Q: What does PET-MAD-S 1.6 (machine-learned potential) give for the (110) surface of In3Ga2Te5 [I4/mmm] (9.1 Å film)?
A: The surface energy is 0.27 J/m².

Q: What does HSE give for a (010)-oriented surface of AgCuLa2 [No. 31] (7.5 Å thick layer) (remark: doubtful: it includes the strain energy of another functional's geometry)?
A: The surface energy is 0.92 J/m².

Q: What does r2SCAN+SOC give for the (100) surface of Pd5Au7 [C2/m] (6.4 Å film) (remark: doubtful: it includes the strain energy of another functional's geometry)?
A: The surface energy is 1.43 J/m².

Task: estimate the MACE-MPA-0 (machine-learned potential) result for a (100)-oriented surface of MgNb2S4 [No. 58] (8.6 Å thick layer).
Answer: surface energy 1.22 J/m²

Q: What does HSE give for a (010)-oriented surface of AgO6Sr5 [No. 12] (15.8 Å thick layer) (remark: doubtful: it includes the strain energy of another functional's geometry)?
A: The surface energy is 0.90 J/m².

Task: estimate the BEEF-vdW result for a (100)-oriented surface of Cu7GaSi2 [No. 139] (5.9 Å thick layer) (remark: doubtful: it includes the strain energy of another functional's geometry).
Answer: surface energy 1.11 J/m²

Q: What does r²SCAN give for a (111)-oriented surface of BNi6Sc2 [No. 225] (13.0 Å thick layer)?
A: The surface energy is 1.75 J/m².

Task: estimate the HISS result for a (110)-oriented surface of AuPdSc2 [No. 123] (4.7 Å thick layer) (remark: doubtful: it includes the strain energy of another functional's geometry).
Answer: surface energy 1.21 J/m²

Task: estimate the r²SCAN result for a (100)-oriented surface of BaBiY [No. 139] (4.9 Å thick layer).
Answer: surface energy 0.64 J/m²

Task: estimate the PET-OMAD-S (machine-learned potential) result for a (110)-oriented surface of Al2Ca4N [No. 141] (5.1 Å thick layer).
Answer: surface energy 0.81 J/m²

Task: estimate the PET-OMat-S (machine-learned potential) result for a (100)-oriented surface of Au3Pd2Sn2 [No. 12] (9.2 Å thick layer).
Answer: surface energy 0.77 J/m²

Q: What does PET-OMat-S (machine-learned potential) give for a (110)-oriented surface of GaNi2V [No. 123] (7.4 Å thick layer)?
A: The surface energy is 1.86 J/m².

Task: estimate the HISS result for a (010)-oriented surface of Ba2GaMg2 [No. 15] (11.1 Å thick layer) (remark: doubtful: it includes the strain energy of another functional's geometry).
Answer: surface energy 0.59 J/m²

Q: What does HSE give for a (001)-oriented surface of GeNiZr [No. 62] (3.6 Å thick layer) (remark: doubtful: it includes the strain energy of another functional's geometry)?
A: The surface energy is 2.23 J/m².

Task: estimate the BLYP result for a (111)-oriented surface of L12 titanium trialuminide (11.4 Å thick layer) (remark: doubtful: it includes the strain energy of another functional's geometry).
Answer: surface energy 0.38 J/m²

Task: estimate the MEAM (force field) result for a (10-10)-oriented surface of Cu2Pt3 [No. 164] (7.0 Å thick layer).
Answer: surface energy 1.88 J/m²